Computed values

When CrGaMgO4 in P4_122, no. 91 is calculated with r2SCAN+U, the effective mass of electrons is 2.90 m₀.

We ran DFT (r2SCAN) on O6TiY2Zn in R3, no. 146 and found that its effective mass of electrons is 4.60 m₀.

We ran r2SCAN+rVV10 on Mn2S6Ti in C2/m, no. 12 and found that its effective mass of electrons is 0.70 m₀.

When BaLu2O5Pd in P4/mbm, no. 127 is calculated with DFT (r2SCAN), the effective mass of electrons is 2.70 m₀.